Computed values

| compound | space group | system | functional | result |
|---|---|---|---|---|
| ordered Mg0.5Zn0.5WO4 | P2 | substitutional F on the O site (site 2 of 4), 1 in 16 | GGA-PBE | lattice constant a 4.742 Å; lattice constant b 5.793 Å; lattice constant c 5.041 Å; mean distance from the doped site to its 3 nearest neighbours 2.191 Å; change in volume per atom 1.451 % |
| Co5 Ge2 Ru2 Si2 | P3m1 | - | GGA-PBEsol | lattice constant a 3.932 Å; lattice constant c 10.13 Å |